Computed values

| formula | space group | functional | result | measured |
|---|---|---|---|---|
| NbI3Br | P21/c | HSE06 | theoretical smallest direct band-gap energy E<sub>g</sub>,dir 1.42 eV | - |
| Mg<sub>3</sub>BaSiN<sub>4</sub> | P-1, triclinic | HSE06 | theoretical smallest direct band-gap energy E<sub>g</sub>,dir 3.28 eV | band gap 4.0 eV (approximate) |
| TiZn<sub>2</sub>Ba<sub>2</sub>N<sub>4</sub> | P4<sub>2</sub>/mcm, tetragonal | HSE06 | theoretical smallest direct band-gap energy E<sub>g</sub>,dir 3.10 eV | - |
| CsLuMgTe3 | Cmcm | PBE | theoretical smallest direct band-gap energy E<sub>g</sub>,dir 1.80 eV | - |
| Nb3Ni5Sb5 | C2 | PBE | theoretical smallest direct band-gap energy E<sub>g</sub>,dir 0.63 eV | - |
| BiTlF<sub>6</sub> | R-3, rhombohedral | HSE06 | theoretical smallest direct band-gap energy E<sub>g</sub>,dir 3.40 eV | - |
| HgMoO<sub>4</sub> (mercury(II) molybdate) | I4<sub>1</sub>/a, tetragonal | HSEsol | theoretical smallest direct band-gap energy E<sub>g</sub>,dir 3.22 eV; ρ 7.95 g/cc; signed distance to the hull of all other phases (positive above) 49 meV/atom | - |
| RbBF<sub>4</sub> (rubidium tetrafluoroborate) | R3m, rhombohedral | HSE06 | theoretical smallest direct band-gap energy E<sub>g</sub>,dir 10.32 eV | - |